DFT results

| crystal | symmetry | system | functional | remark | result |
|---|---|---|---|---|---|
| Au6In5Bi | R32 | +3% uniaxial strain along [1-100] | r2SCAN | - | unit-cell parameter a 7.675 angstrom; unit-cell parameter c 16.70 angstrom; ρ$_{calc}$ 11.81 g/cm^3; mean nearest-neighbour (NN) spacing 2.802 angstrom; shortest Bi–neighbor distance in the first coordination shell 2.971 angstrom; longest Bi–neighbour distance in the first coordination sphere 3.005 angstrom |
| triclinic C$_{20}$H$_{16}$Br$_{2}$ | P-1, triclinic | at 4.5 GPa | r2SCAN+D3(BJ)+SOC | - | CBM effective mass 1.14 m₀ |
| triclinic C$_{10}$H$_{6}$Se$_{2}$ | P-1, triclinic | at 1.5 GPa | rVV10 | - | calculated band gap E$_{g}$ 1.85 eV |
| rhombohedral Ta$_{2}$V$_{3}$W | R-3m, rhombohedral | -2% biaxial strain in the (11-20) plane | LDA | doubtful: the average over energy may be far from the value at the Fermi level itself, and can even change the other way | mean density of states in a window of roughly ±0.2 eV centred on E$_{F}$ 0.558 states/eV per atom |